hexagonal Fe3Sn, ferromagnetic (0001) planes stacked antiferromagnetically | DFT-PBE | crystallographic density Dx: 8.624 g/cm³ | avg. NN distance rNN: 2.513 angstrom
TaWO5 (Amm2) | DFT-PBEsol | crystallographic density Dx: 7.818 g/cm³ | avg. NN distance rNN: 1.918 angstrom | lattice parameter a: 3.830 angstrom | unit-cell edge length b: 3.814 angstrom | unit cell dimension c: 12.93 angstrom | average distance from the Ta site to its 6 nearest neighbors: 1.993 angstrom
LiCuO2 (P3m1) | DFT-PBEsol | crystallographic density Dx: 4.527 g/cm³ | avg. NN distance rNN: 1.922 angstrom | lattice parameter a: 2.957 angstrom | unit cell dimension c: 4.964 angstrom | smallest separation between any copper atom and another atom: 1.938 angstrom
fluorite-type SnO2 (Fm-3m) | DFT (LDA) | crystallographic density Dx: 7.778 g/cm³ | avg. NN distance rNN: 2.186 angstrom | lattice parameter a: 5.049 angstrom | average distance from the Sn site to its 8 nearest neighbors: 2.186 angstrom [lab value: SnO2 (tetragonal, P42/mnm): density 7 g/cm³]
lead (Pb) (Fm-3m) | DFT-PBEsol | crystallographic density Dx: 11.46 g/cm³ | avg. NN distance rNN: 3.488 angstrom | lattice parameter a: 4.933 angstrom | average distance from the Pb site to its 12 nearest neighbors: 3.488 angstrom [lab value: density 11.4 g/cm³ (fcc, 293 K), a = 4.95 Å (fcc (A1), 293 K, 99.99% purity, X-ray diffraction)]
ScTiO3 (R-3c) | DFT-PBE | crystallographic density Dx: 4.212 g/cm³ | avg. NN distance rNN: 2.024 angstrom | lattice parameter a: 5.411 angstrom | unit cell dimension c: 13.13 angstrom | average distance from the Ti site to its 6 nearest neighbors: 2.021 angstrom
VMoSe4 (P-6m2) | rev-vdW-DF2 | crystallographic density Dx: 6.318 g/cm³ | avg. NN distance rNN: 2.516 angstrom | lattice parameter a: 3.311 angstrom | unit cell dimension c: 12.81 angstrom | average distance from the V site to its 6 nearest neighbors: 2.491 angstrom
BaPbBr6 (R-3m) | DFT-PBEsol | crystallographic density Dx: 4.997 g/cm³ | avg. NN distance rNN: 2.825 angstrom | lattice parameter a: 10.38 angstrom | unit cell dimension c: 8.796 angstrom | avg. 1NN shell distance (Br site): 2.737 angstrom
B2 AlCo (Pm-3m) | DFT-PBEsol | crystallographic density Dx: 6.294 g/cm³ | avg. NN distance rNN: 2.451 angstrom | lattice parameter a: 2.830 angstrom | average distance from the Al site to its 8 nearest neighbors: 2.451 angstrom [lab value: density 6.14 g/cm³ (B2, from lattice parameters), a = 2.85 Å (CsCl type)]
Ce2ScLuO6 (P3m1) | DFT-PBE | crystallographic density Dx: 7.045 g/cm³ | avg. NN distance rNN: 2.235 angstrom | lattice parameter a: 3.700 angstrom | unit cell dimension c: 11.86 angstrom | avg. 1NN shell distance (Ce site): 2.426 angstrom
AuGaF4 (Cmmm) | r2SCAN+D3(BJ) | crystallographic density Dx: 6.497 g/cm³ | avg. NN distance rNN: 1.969 angstrom | lattice parameter a: 7.588 angstrom | unit-cell edge length b: 7.906 angstrom | unit cell dimension c: 2.920 angstrom | average distance from the Ga site to its 6 nearest neighbors: 1.900 angstrom
In3GaN2As2 (R3m) | DFT-PBE | crystallographic density Dx: 5.850 g/cm³ | avg. NN distance rNN: 2.283 angstrom | lattice parameter a: 3.862 angstrom | unit cell dimension c: 78.04 angstrom | average distance from the N site to its 4 nearest neighbors: 2.256 angstrom